DFT results

Formula; Symmetry; System; Functional; Remark; Result
tetragonal Ti5Se4; I4/m; Na-for-Ti substitution (7-fold site), 10% Na; PBEsol; -; density of states within about 0.4 eV of the Fermi level 0.777 states/eV per atom
orthorhombic BaBiCuS3; Cmcm; -; PET-OMat-S (machine-learned potential); -; volume 24.5 Å³/atom
tetragonal La5Pd2Au; I4/mcm; neutral Pd antisite on the Au site, 32-atom cell; PBEsol; -; density of states within about 0.4 eV of the Fermi level 1.117 states/eV per atom
orthorhombic TiNbMo14; Cmmm; neutral vacancy on the Mo sublattice (site 1 of 6), 32-atom cell, from the pure elements; r2SCAN; -; formation energy 3.89 eV
(11-20)-oriented rhombohedral CdZn4S2Se3 surface; R3m; 7.9 Å film; LDA; doubtful: it includes the strain energy of another functional's geometry; surface energy 0.50 J/m2
Rb2PdI6; I4/m; (101) surface, 19.0 Å film; HSE06; -; calculated smallest direct gap 1.112 eV
TaV2; P63/mmc; (10-10) surface, 8.7 Å film; r2SCAN; -; density of states within about 0.2 eV of the Fermi level 1.087 states/eV per atom
(11-20)-oriented trigonal Cd2HgSe2Te surface; P3m1; 8.8 Å film; r2SCAN; -; surface energy 0.24 J/m2